DFT results

magnesium cadmium zinc oxide (Mg2CdZn2O5) in R3m
functional: PBE
lattice parameter along the a axis: 3.323 angstrom
length of lattice vector c: 41.25 angstrom
mass per unit volume: 4.694 g/cc
nearest-neighbor distance averaged over all atoms: 2.008 angstrom

tetragonal perovskite TiBaO3, biaxial ε∥ = -0.75%, (001) plane
functional: PBEsol
remark: doubtful
lowest Γ-point phonon frequency excluding acoustic modes (imaginary reported as negative): 69.52 cm-1

intermetallic V2Co3Cu3 in C2/m, under uniaxial strain of -4.5% in the [001] direction, other dimensions fixed
functional: RPBE
theoretical E_gap: 0.00 eV

cobalt gold fluoride (CoAu2F8) in P2_1/c
functional: PBE+U
maximum atom-resolved spin moment: 2.790 μB

Hg-1223 (Cu3Ca2Ba2HgO8)
functional: r2SCAN
mean atomic volume: 14.9 Å3/atom

ScSb2S4I in P4/mmm
functional: r2SCAN
near-Fermi-level density of states (DOS, window half-width ≈ 0.2 eV): 0.208 states/eV per atom

Pb3SSe2 in P-3m1
functional: PET-MAD-S 1.6 (machine-learned potential)
lowest Γ-point phonon frequency excluding acoustic modes (imaginary reported as negative): 39.75 cm-1

palladium bromide (PdBr2) in C2/c, sheared by +1.2% between the [001] and [010] axes
functional: LDA
remark: doubtful: the gap is so narrow that the bands may be inverted
mh* (harmonic average over directions): 1.115 m0

As2Te3, sheet, +1.6% biaxial strain in its plane
functional: PBEsol
ionization potential (IP): 4.88 eV

AlB3N2P2 in Pmm2
functional: rVV10
mean atomic volume: 13.7 Å3/atom

TiSe2O6 in P2_1/c, +1.6% biaxial strain in (001), no Poisson relaxation
functional: PBE0
theoretical E_gap: 4.61 eV

intermetallic NbMo3 in P2/m
functional: MACE-MPA-0 (machine-learned potential)
mean atomic volume: 16.3 Å3/atom

iron bismuth tin oxide (FeBi2SnO6) in R3
functional: PBEsol
mean atomic volume: 13.2 Å3/atom

MgSO in R3
functional: PBE
mean atomic volume: 13.8 Å3/atom

barium tin zirconium oxide (BaSnZr2O6) in Pmm2, biaxial ε∥ = -0.5%, (001) plane
functional: PBEsol
E_strain: 0.525 meV per atom
mean biaxial stress (tension positive): -1.136 GPa

rock salt BiY in Fm-3m
functional: PBEsol
near-Fermi-level density of states (DOS, window half-width ≈ 0.2 eV): 0.153 states/eV per atom
⟨vF⟩: 7.463 10⁵ m/s